First-principles data

compound; space group; system; method; remark; defect formation enthalpy ΔH_f [eV]
MoNb7; P4/mmm, tetragonal; neutral vacant Nb site (site 3 of 4), supercell of 32 atoms, under niobium-rich conditions; vdW-DF-cx; doubtful: it includes the strain energy of another functional's geometry; 3.2
AlIn3N2As2; Pm, monoclinic; neutral As-on-In antisite (site 2 of 6), 32-atom cell, μ_i = μ_i(pure element); DFT (PBEsol); -; 0.8
Pb4S3Se; Fmm2, orthorhombic; neutral S-on-Pb antisite (next to 5 S and 1 Se), 32-atom cell, μ_i = μ_i(pure element); DFT-LDA; doubtful: it includes the strain energy of another functional's geometry; 2.6
Al7P6As; Imm2; neutral P vacancy (site 1 of 3), 28-atom cell, from the pure elements; DFT-LDA; doubtful: it includes the strain energy of another functional's geometry; 4.1
Zn5Se3Te2; R3m, rhombohedral; neutral Te self-interstitial, 40-atom cell, μ_i = μ_i(pure element); DFT-LDA; doubtful: it includes the strain energy of another functional's geometry; 2.4
VB2F8; C2/m, monoclinic; neutral F self-interstitial, 33-atom cell, μ_i = μ_i(pure element); r2SCAN+rVV10; doubtful: it includes the strain energy of another functional's geometry; -2.6
Rh6WV; P-6m2, hexagonal; neutral vacant Rh site (site 1 of 2), 24-atom cell, μ_i = μ_i(pure element); PET-OMat-S (machine-learned potential); -; 2.4
RbAg3CdC6N6; P312; neutral N vacancy, 34-atom cell, from the pure elements; PET-OMat-S+D3(BJ) (machine-learned potential); -; 5.6
Nb3Ti3C2N4; Pm, monoclinic; neutral vacant N site (next to 5 Nb and 1 Ti), 24-atom cell, μ_i = μ_i(pure element); r2SCAN meta-GGA; doubtful: it includes the strain energy of another functional's geometry; 2.1
Sb4Te2S; R-3m, rhombohedral; neutral Sb-on-Te antisite, 28-atom cell, μ_i = μ_i(pure element); vdW-DF2; doubtful: it includes the strain energy of another functional's geometry; 0.2
Sn2Ge2SeTe3; R3m, rhombohedral; neutral vacant Se site, 32-atom cell, μ_i = μ_i(pure element); r2SCAN meta-GGA; -; 2.6
TaTiSi; P31m, trigonal; neutral Ti-on-Ta antisite, 27-atom cell, μ_i = μ_i(pure element); DFT (PBEsol); -; -0.4
Sn4Ir; C2/m, monoclinic; neutral vacant Sn site, supercell of 30 atoms, under iridium-rich conditions; HSE06 hybrid DFT; doubtful: it includes the strain energy of another functional's geometry; 1.2
TiCaP2O8; C2/m, monoclinic; neutral vacant P site, 36-atom cell, μ_i = μ_i(pure element); DFT (PBEsol); -; 10.4
Pd3Sc2Mg; P4/mmm, tetragonal; neutral vacant Sc site, 24-atom cell, μ_i = μ_i(pure element); r2SCAN meta-GGA; doubtful; 2.8
InBi2Se4Cl; C2/m, monoclinic; neutral vacant Se site (next to 2 Bi and 1 In), 24-atom cell, μ_i = μ_i(pure element); HSE06 hybrid DFT; doubtful: it includes the strain energy of another functional's geometry; 1.8